Computed values

We ran B3LYP-D4/C-PCM with 12 explicit outer waters on aqueous [Cr(C2O4)(H2O)4]⁺ (octahedral, quartet, ligand bound by 2 carboxyl O; ligand, in any protonation state: oxalate) and found that its avg. d(Cr–O_carboxyl) is 1.970 angstrom, its average Cr–OH₂ bond length is 1.998 angstrom, its number of hydrogen bonds donated to outer-sphere water molecules is 8 and its nHB accepted from outer-shell waters is 3.